Simulation summary

- SrCa3(CO3)4 in No. 155: DFT-HSE06 computed band gap 6.8 eV
- Ag2CrF8 in P-1: DFT-HSE06 computed band gap 1.9 eV
- LaCu3Cr4O12 in Im-3: r2SCAN+U computed band gap 0.6 eV
- C12H14CaN4O8 in No. 15: DFT-HSE06 computed band gap 4.7 eV